DFT results

Al2O3 glass, reaction Al-O + HBr → Al-Br + H-O of one molecule with one Al-O bond, representative scissile bond of 1.74 Å, attacked Al center 4-fold coordinated by O, departing O 3-fold by Al, angled 114° and 116° from that bond / PBE0-D3(BJ) on r2SCAN+rVV10 geometries (remark: barely checked against measurements; a learned potential made the glass; other bonds change too; probably about 0.2 eV too low, to judge by coupled cluster on molecules; the search is unsure in glasses with a metal; the highest of 2 saddles; the attacked bond doesn't fully break; a higher saddle may lie on the way; the search may have missed a lower form) / transition-state energy (relative to the free gas and the empty glass) 2.55 eV
w-AlN:Er with Er at 41.7% of cation sites, zero stress, one Al28Er20N48 special quasirandom structure (SQS) / r²SCAN (remark: not checked against measurements) / lattice constant a 3.400 Å / lattice constant c 5.209 Å
wurtzite-structure AlN containing 8.33 at.% zinc and 8.33 at.% hafnium relative to total cations, (0001) film, -2% biaxial strain, one Al40Zn4Hf4N48 SQS / LDA (remark: the same calculation in r2SCAN+rVV10 missed its lab check) / optical permittivity perpendicular to c 4.92 / optical permittivity along c 5.28
gaseous RuBr(CO)2⁺, singlet, cation of: bromodicarbonylruthenium / B2GP-PLYP-D3(BJ)//ωB97X-D3(BJ) / electronic energy of the triplet relative to the singlet 0.49 eV